Al2TeSe (R3m) was studied in RPBE+D3, where its average volume per atom equals 29 A^3/atom.